DFT results

[PET-OMat-S (machine-learned potential)] Re6PbGeC2 [P4/mmm]: formation energy from the elements = 0.7 eV atom⁻¹
[DFT-LDA] 1T-hafnium diselenide [P-3m1]: min. optical phonon freq. at Γ (imag. as negative) = 98.01 cm⁻¹